MS0 gives tetragonal Hf₂Ir (space group P4/mmm) a density of states within about 0.2 eV of the Fermi level of 0.821 states/eV per atom.